First-principles data

r²SCAN predicts that LuAg4Zn2 (I4/mmm) has a ρ of 9.86 g/cm³, a ΔE vs. competing phases of 52 meV atom⁻¹, a cohesive energy of the solid of 2.82 eV per atom and a D(EF) of 0.47 per eV per atom. r²SCAN predicts that Ba5Hf3Sb2O15 (P4/nmm) (no spin) has a ρ of 7.59 g/cm³ and a cohesive energy of the solid of 6.16 eV per atom. GGA-PBEsol predicts that Rb2Sr(TeO3)2 (R-3) has a ρ of 4.57 g/cm³. r²SCAN predicts that CaN4 (P4/mbm) has a ρ of 2.47 g/cm³, a ΔE vs. competing phases of 57 meV atom⁻¹, a cohesive energy of the solid of 4.59 eV per atom and a D(EF) of 0.42 per eV per atom. r²SCAN gives CdSnP2Se6 (P21) a ρ of 4.69 g/cm³ and a cohesive energy of the solid of 2.94 eV per atom. r²SCAN+rVV10 predicts that cubic Sc2O3 has a ρ of 3.88 g/cm³, a ΔE vs. competing phases of -886 meV atom⁻¹ and a cohesive energy of the solid of 7.31 eV per atom. Measurements on it find a density of 3.86 g/cm³ (calculated theoretical (pore-free) density) and a cohesive energy of 7.07 eV per atom (heats of formation). r²SCAN+rVV10 gives HgAu2I4 (C222) a ρ of 7.33 g/cm³, a ΔE vs. competing phases of 8 meV atom⁻¹ and a cohesive energy of the solid of 2.18 eV per atom. r²SCAN+U predicts that CuNi2FeO4 (Cmmm) has a ρ of 6.56 g/cm³, a ΔE vs. competing phases of 130 meV atom⁻¹ and a D(EF) of 0.04 per eV per atom. r²SCAN gives VO (Pmmn) a ρ of 5.72 g/cm³ and a cohesive energy of the solid of 5.98 eV per atom. As measured, VO (Fm-3m) has a density of 5.758 g/cm³. As measured, VO (cubic, Fm-3m) has a cohesive energy of 6.1555 eV per atom (0 K). r²SCAN predicts that KCu3S2 (C2/m) has a ρ of 4.58 g/cm³, a ΔE vs. competing phases of 23 meV atom⁻¹ and a cohesive energy of the solid of 3.65 eV per atom. In experiments on it, the density is 4.46 g/cm³ (CsAg3S2 type, X-ray density, X-ray diffraction). r²SCAN+rVV10 gives TlBiP2S6 (P21) a ρ of 4.65 g/cm³, a ΔE vs. competing phases of -17 meV atom⁻¹ and a cohesive energy of the solid of 3.48 eV per atom. r²SCAN+rVV10 predicts that AgTmGe2S4 (Pm) has a ρ of 5.53 g/cm³ and a ΔE vs. competing phases of 61 meV atom⁻¹. r²SCAN gives KLiZnS2 (I-4m2) a ρ of 2.83 g/cm³ and a ΔE vs. competing phases of -31 meV atom⁻¹. r²SCAN predicts that Hf2NiP (P21/m) has a ρ of 11.53 g/cm³, a ΔE vs. competing phases of -54 meV atom⁻¹, a cohesive energy of the solid of 6.23 eV per atom and a D(EF) of 0.51 per eV per atom. GGA-PBE gives PtZnGa (F-43m) a ρ of 10.24 g/cm³, a ΔE vs. competing phases of 33 meV atom⁻¹, a cohesive energy of the solid of 3.57 eV per atom and a D(EF) of 0.40 per eV per atom. r²SCAN+rVV10 predicts that LiSn (Pmma) has a ρ of 5.15 g/cm³, a ΔE vs. competing phases of 16 meV atom⁻¹, a cohesive energy of the solid of 2.87 eV per atom and a D(EF) of 0.27 per eV per atom.